Calculated properties

monoclinic AsSb [No. 11] was studied in LDA (VWN) (remark: doubtful: it includes the strain energy of another functional's geometry), where its ΔE relative to C2/m equals 118.9 meV atom⁻¹.
Within optB88-vdW, Na2Hg2CaBi2 [R-3m] is found to have an E$_{form}$ of -0.37 eV/atom.